Formula  Symmetry  System  Method  Remark  Result
RhAl  Pm-3m  cobalt incorporated on the aluminum sublattice  optB86b-vdW on r²SCAN geometries  not checked against measurements  solution energy (against bulk Co and bulk Al) 2.21 eV
Ni2Si  Pnma  bismuth incorporated on the silicon sublattice, rich limits from the elemental reference phases or the onset of spontaneous vacancy formation, neglecting secondary compound phases  PBEsol on r²SCAN geometries  not checked against measurements  solution energy (Ni-rich, Bi from bulk Bi) 1.94 eV; solution energy (Si-rich, Bi from bulk Bi) 3.82 eV
Pd2Si  P-62m  Ir on Pd's site, the lowest of the inequivalent sites, rich limits set by the pure elements or spontaneous vacancies, ignoring other compounds  r2SCAN meta-GGA  not checked against measurements  solution energy (Pd-rich, Ir from bulk Ir) 0.20 eV; solution energy (Si-rich, Ir from bulk Ir) -0.84 eV
HfC  Fm-3m  cobalt incorporated on the hafnium sublattice  optB86b-vdW on r²SCAN geometries  not checked against measurements  solution energy (against bulk Co and bulk Hf) 5.46 eV
Na_i in amorphous Ir45Ta55  -  relaxed from the largest voids, site-averaged  r2SCAN meta-GGA  not checked against measurements; a learned potential made the glass  solution energy (against bulk Na) 2.61 eV; solution energy at the easiest hop's saddle (against bulk Na) 4.16 eV
RuSi  Pm-3m  rhenium incorporated on the ruthenium sublattice, rich limits from the elemental reference phases or the onset of spontaneous vacancy formation, neglecting secondary compound phases  optB86b-vdW on r²SCAN geometries  not checked against measurements  solution energy (Ru-rich, Re from bulk Re) 0.10 eV; solution energy (Si-rich, Re from bulk Re) -0.50 eV
Ni2Al3  P-3m1  Li on Ni's site, rich limits set by the pure elements or spontaneous vacancies, ignoring other compounds  RPBE on r²SCAN geometries  not checked against measurements  solution energy (Ni-rich, Li from bulk Li) 1.53 eV; solution energy (Al-rich, Li from bulk Li) 0.04 eV
TiSi  Pnma  silver incorporated on the silicon sublattice  r2SCAN meta-GGA  not checked against measurements  solution energy (against bulk Ag and bulk Si) 2.58 eV
OsAl  Pm-3m  nickel incorporated on the aluminum sublattice  RPBE on r²SCAN geometries  not checked against measurements  solution energy (against bulk Ni and bulk Al) 1.38 eV
Nb2N  P-31m  lanthanum incorporated on the niobium sublattice  optB86b-vdW on r²SCAN geometries  not checked against measurements  solution energy (against bulk La and bulk Nb) 2.59 eV
interstitial Ni in p-OSG (SiCOH), CH3/Si = 2/3  -  charge state -1, E_F at midgap, averaged over the lowest-energy site of each cell  r2SCAN meta-GGA  not checked against measurements; the glass is a bond-switching model  solution energy (against bulk Ni) 4.94 eV; solution energy (against a free Ni atom) 0.35 eV
NbAl3  I4/mmm  gold incorporated on the niobium sublattice  optB86b-vdW on r²SCAN geometries  not checked against measurements  solution energy (against bulk Au and bulk Nb) 1.83 eV
single Mo interstitial in densified amorphous SiO2  -  charge state +2, E_F at midgap, averaged over the lowest-energy site of each cell  DD-PBE0 on r²SCAN geometries  not checked against measurements; the glass is a bond-switching model  solution energy (against a free Mo atom) -1.75 eV
Mn_i in amorphous Si2N2O  -  charge state +1, E_F at midgap, averaged over the lowest-energy site of each cell  r2SCAN meta-GGA  not checked against measurements; a learned potential made the glass; the guest binds to a flaw of the glass in some cells  solution energy (against bulk Mn) 1.07 eV; solution energy (against a free Mn atom) -2.15 eV
Mo2C  Pbcn  interstitial Ti  PBEsol on r²SCAN geometries  not checked against measurements  solution energy (against bulk Ti) 4.13 eV
Mn_i in amorphous HfO2  -  charge state +2, E_F at midgap, averaged over the lowest-energy site of each cell  HSE06 on r²SCAN geometries  not checked against measurements; a learned potential made the glass; the glass settled further in some cells  solution energy (against a free Mn atom) -3.92 eV
P_i in amorphous Ta50N32O18  -  relaxed from the largest voids, site-averaged  RPBE on r²SCAN geometries  not checked against measurements; a learned potential made the glass; the glass settled further at some sites  solution energy (against bulk P) -0.53 eV
ZrSi2  Cmcm  tantalum incorporated on the zirconium sublattice, rich limits from the elemental reference phases or the onset of spontaneous vacancy formation, neglecting secondary compound phases  PBEsol on r²SCAN geometries  not checked against measurements  solution energy (Zr-rich, Ta from bulk Ta) 1.28 eV; solution energy (Si-rich, Ta from bulk Ta) -1.00 eV
Ti2N  P42/mnm  He at a vacancy trap on the Ti sublattice, 3-fold N-coordinated He, E_f(V_Ti) included, relative to He(g) and removed Ti in its elemental phase  r2SCAN meta-GGA  not checked against measurements  solution energy (without zero-point energy) 5.05 eV; solution energy (with zero-point energy) 5.13 eV
Ag_i in amorphous La2O3  -  charge state +1, E_F at midgap, averaged over the lowest-energy site of each cell  DD-PBE0 on r²SCAN geometries  not checked against measurements; a learned potential made the glass; the glass settled further in some cells  solution energy (against a free Ag atom) -1.58 eV
Co_i in amorphous SrTiO3  -  for q = 0, averaged over cells with only the lowest-energy site of each counted  r²SCAN+rVV10 on r²SCAN geometries  not checked against measurements; a learned potential made the glass  solution energy (against bulk Co) 1.93 eV; solution energy (against a free Co atom) -2.96 eV
CoSi  P213  bromine in an interstitial position, minimum-energy Br site, neighbors: 3 Co and 3 Si, Co dislodged from host lattice sites, HBr precursor giving off H2  PBEsol on rescaled r²SCAN geometries  not checked against measurements; the small cell strains the interstitial, raising its energy  solution energy (without zero-point energy) 10.76 eV; solution energy (with zero-point energy from r2SCAN) 10.78 eV
NiSi2  Fm-3m  O at a vacancy trap on the Ni sublattice, Ni vacancy creation plus O insertion beside 2 Si, chemical potentials set by O2 gas and pure nickel  r2SCAN meta-GGA  not checked against measurements  solution energy (without zero-point energy) 0.39 eV; solution energy (with zero-point energy) 0.43 eV
Ta  P42/mnm  sulfur in an interstitial position, most stable position, S coordination: 7 Ta, S source: S2(g)  r2SCAN meta-GGA  not checked against measurements  solution energy (without zero-point energy) -1.23 eV; solution energy (with zero-point energy) -1.18 eV